silicon dioxide (I41/amd) (ε_biax = +4.5% in the (100) plane) was studied in revPBE, where its E(ε) − E(0) equals 43.84 meV per atom and its average in-plane stress (tensile positive) equals 15.87 GPa. greenockite (cadmium(II) sulfide) (ε_biax = +1% in the (10-10) plane) was studied in SevenNet-l3i5+D3(BJ) (machine-learned potential), where its E(ε) − E(0) equals 1.016 meV per atom and its average in-plane stress (tensile positive) equals 0.646 GPa. Within PET-MAD-S 1.6 (machine-learned potential), InGaO3 (R32) ((0001) in-plane biaxial strain of +2%, no out-of-plane cell relaxation) is found to have an E(ε) − E(0) of 13.48 meV per atom and an average in-plane stress (tensile positive) of 9.264 GPa. Within rev-vdW-DF2, HgZnTe2 (R3m) (shear strain of +3% between the [1-100] and [0001] directions) is found to have an E(ε) − E(0) of 1.110 meV per atom and a shear stress component of 0.368 GPa.